Computed values

r2SCAN on HSE06 geometries run on α-aluminum(III) oxide (space group R-3c), defect pair of gallium replacing aluminum and gallium replacing aluminum, charge +1, spin 1/2, about C1 symmetry, nucleus: O with 2 Al at 1.86 to 1.91 Å and 1 Ga at 2.15 Å, with the most spin (remark: in a test radical the isotropic part was over 25% off the all-electron value) finished: isotropic ¹⁷O hyperfine constant A_iso = -74.7 MHz, anisotropic part b of the ¹⁷O hyperfine interaction (A∥ = a_iso + 2b) = -87.0 MHz
PBEsol on HSE06 geometries run on monoclinic zirconium(IV) oxide (space group P21/c), defect pair of tantalum replacing zirconium and nitrogen replacing oxygen, charge +1, spin 1/2, on the O site with 3 Zr at a mean 2.09 Å, about C1 symmetry, nucleus: O with 1 Ta at 1.93 Å and 2 Zr at 2.17 to 2.24 Å, 2.67 Å from the atom with the most spin (remark: this charge is never the stable one) finished: isotropic ¹⁷O hyperfine constant A_iso = -11.7 MHz, anisotropic part b of the ¹⁷O hyperfine interaction (A∥ = a_iso + 2b) = -11.8 MHz, quadrupolar coupling constant χ of oxygen-17 = -1.41 MHz, net spin within the atom's Voronoi cell = 0.075 electrons
DD-PBE0 on HSE06 geometries run on ordered Hf0.5Zr0.5O2 (space group Pc), defect pair of gallium replacing hafnium and aluminum replacing hafnium, polar orthorhombic phase, Hf and Zr in alternate (001) planes, charge -1, spin 1/2, about C1 symmetry, nucleus: O with 1 Ga at 1.90 Å, 1 Zr at 2.16 Å and 1 Hf at 2.22 Å, 2.91 Å from the atom with the most spin (remark: this charge is never the stable one) finished: isotropic ¹⁷O hyperfine constant A_iso = -4.53 MHz, anisotropic part b of the ¹⁷O hyperfine interaction (A∥ = a_iso + 2b) = -4.38 MHz, quadrupolar coupling constant χ of oxygen-17 = -4.04 MHz, net spin within the atom's Voronoi cell = 0.024 electrons
DD-PBE0 on HSE06 geometries run on monoclinic hafnium(IV) oxide (space group P21/c), vanadium replacing hafnium, charge +2, spin 1/2, about C1 symmetry, nucleus: O with 3 Hf at 2.05 to 2.14 Å, 2.55 Å from the atom with the most spin (remark: a lower, rearranged state exists) finished: isotropic ¹⁷O hyperfine constant A_iso = -16.8 MHz, anisotropic part b of the ¹⁷O hyperfine interaction (A∥ = a_iso + 2b) = -19.9 MHz, quadrupolar coupling constant χ of oxygen-17 = -1.20 MHz, net spin within the atom's Voronoi cell = 0.118 electrons
DD-PBE0 on HSE06 geometries run on monoclinic gallium sesquioxide, defect pair of hydrogen in an interstitial position and lithium replacing gallium, charge +1, spin 1, on the Ga site with 4 O at a mean 1.84 Å, about Cs symmetry, nucleus: O with 3 Ga at 1.85 to 2.01 Å, 2.44 Å from the atom with the most spin, mean of 2 alike finished: isotropic ¹⁷O hyperfine constant A_iso = -20.6 MHz, anisotropic part b of the ¹⁷O hyperfine interaction (A∥ = a_iso + 2b) = -13.5 MHz, quadrupolar coupling constant χ of oxygen-17 = 2.93 MHz, net spin within the atom's Voronoi cell = 0.153 electrons
HSE06 run on zinc monoxide, vanadium replacing zinc, charge +1, spin 1, about C3v symmetry, nucleus: O with 4 Zn at 1.97 to 2.01 Å, 3.15 Å from the atom with the most spin finished: isotropic ¹⁷O hyperfine constant A_iso = 0.02 MHz, anisotropic part b of the ¹⁷O hyperfine interaction (A∥ = a_iso + 2b) = -0.31 MHz, quadrupolar coupling constant χ of oxygen-17 = 0.14 MHz, asymmetry parameter η = 0.00, net spin within the atom's Voronoi cell = 0.000 electrons
HSE06 run on α-quartz germanium(IV) oxide, magnesium replacing germanium, charge -1, spin 1/2, about C2 symmetry, nucleus: O with 1 Ge at 1.74 Å and 1 Mg at 1.96 Å, with the most spin, mean of 2 alike finished: isotropic ¹⁷O hyperfine constant A_iso = -38.6 MHz, anisotropic part b of the ¹⁷O hyperfine interaction (A∥ = a_iso + 2b) = -75.4 MHz, quadrupolar coupling constant χ of oxygen-17 = 8.18 MHz, asymmetry parameter η = 0.55, net spin within the atom's Voronoi cell = 0.486 electrons, atomic s spin population ρs (PAW sphere) = 0.008 electrons
r2SCAN on HSE06 geometries run on α-quartz SiO2 (space group P3221), S on O's site next to interstitial O, charge +1, spin 1/2, about C1 symmetry, nucleus: O with 1 S at 1.57 Å and 1 Si at 1.69 Å, 1.57 Å from the atom with the most spin (remark: in a test radical the isotropic part was over 25% off the all-electron value) finished: isotropic ¹⁷O hyperfine constant A_iso = -33.4 MHz, anisotropic part b of the ¹⁷O hyperfine interaction (A∥ = a_iso + 2b) = -38.5 MHz
PBEsol on HSE06 geometries run on rutile TiO2 (space group P42/mnm), Al on Ti's site next to interstitial H, charge -1, spin 1/2, about C1 symmetry, nucleus: O with 3 Ti at 1.88 to 2.04 Å, 2.04 Å from the atom with the most spin finished: isotropic ¹⁷O hyperfine constant A_iso = 3.60 MHz, anisotropic part b of the ¹⁷O hyperfine interaction (A∥ = a_iso + 2b) = -1.70 MHz, quadrupolar coupling constant χ of oxygen-17 = 1.02 MHz, net spin within the atom's Voronoi cell = 0.011 electrons
r2SCAN on HSE06 geometries run on monoclinic indium gallium zinc oxide (space group P2/m), defect pair of lithium replacing zinc and a gallium-on-zinc antisite, Ga and Zn ordered in rows, charge +1, spin 1/2, about C1 symmetry, nucleus: O with 1 Ga at 1.92 Å, 1 Li at 2.01 Å and 1 Zn at 2.04 Å, with the most spin (remark: in a test radical the isotropic part was over 25% off the all-electron value) finished: isotropic ¹⁷O hyperfine constant A_iso = -92.4 MHz, anisotropic part b of the ¹⁷O hyperfine interaction (A∥ = a_iso + 2b) = -112 MHz
HSE06 run on bixbyite yttrium sesquioxide, aluminum replacing yttrium, charge -1, spin 1/2, on the Y site with 6 O at a mean 2.28 Å, about C1 symmetry, nucleus: O with 4 Y at 2.21 to 2.37 Å, 2.37 Å from the atom with the most spin finished: isotropic ¹⁷O hyperfine constant A_iso = -16.0 MHz, anisotropic part b of the ¹⁷O hyperfine interaction (A∥ = a_iso + 2b) = -2.77 MHz, quadrupolar coupling constant χ of oxygen-17 = -0.83 MHz, asymmetry parameter η = 0.12, net spin within the atom's Voronoi cell = 0.056 electrons, atomic s spin population ρs (PAW sphere) = 0.002 electrons
DD-PBE0 on HSE06 geometries run on bixbyite diindium trioxide (space group Ia-3), defect pair of a native oxygen interstitial and tin replacing indium, charge 0, spin 1/2, on the In site with 6 O at a mean 2.19 Å, about C1 symmetry, nucleus: O with 1 Sn at 2.04 Å, 1 In at 2.11 Å and 1 O at 2.14 Å, part of the defect and with the most spin (remark: this charge is never the stable one) finished: isotropic ¹⁷O hyperfine constant A_iso = -40.5 MHz, anisotropic part b of the ¹⁷O hyperfine interaction (A∥ = a_iso + 2b) = -95.3 MHz, quadrupolar coupling constant χ of oxygen-17 = -10.2 MHz, net spin within the atom's Voronoi cell = 0.596 electrons